hydroxyl-covered (0001) face of alpha-Al$_{2}$O$_{3}$ bearing 15.3 bridged OH groups per square nanometre, surface Al atom (bonded to 5 O; 1.4 Å below the adsorbate-free surface's top heavy atom) beside the adsorbed product of the step O-H* + MoCl5 → O-MoCl4* + HCl, 0.73 nm⁻² coverage
functional: HSE06 ΔSCF on r2SCAN+rVV10 geometries
remark: its lab check passed, but had no case like this; the product may have lower forms
ΔBE(Al 2p3/2) vs. the substrate peak: 0.36 eV